Simulation summary

According to HSE06, MnNi2In3 (space group P4/mmm) (under 4.5 GPa pressure) has a total magnetic moment per atom of 0.00 μB per atom.

According to PBEsol, Zn4HgS2Te3 (space group Cm) has a m_h* (harmonic average over directions) of 0.391 mₑ.

At the PBEsol level, Tl2WF6 (space group P-3m1) shows a cell volume per atom of 16.6 Å³ per atom.

At the PET-OMat-S (machine-learned potential) level, CdV2Se4 (space group C2/m) shows a cell volume per atom of 20.6 Å³ per atom.

According to LDA, Ta6InBi (space group Pm-3) has a density of electronic states g(E) within roughly 0.2 eV on either side of the Fermi level of 1.247 states/eV per atom.

According to HSE06, MoNbSeTe3 (space group P3m1) has a total magnetic moment per atom of 0.16 μB per atom.

At the TM level, ZrTi4Co (space group P4/mmm) shows a total magnetic moment per atom of 0.07 μB per atom.

According to r2SCAN, La3Rh4Ge4 (space group Immm) (+3% biaxial strain in the (001) plane) has a density of electronic states g(E) within roughly 0.4 eV on either side of the Fermi level of 0.616 states/eV per atom, an energy difference ΔE with respect to the unstrained lattice of 18.64 meV per atom and a direction-averaged in-plane stress σ_ip (positive for tension) of 4.564 GPa.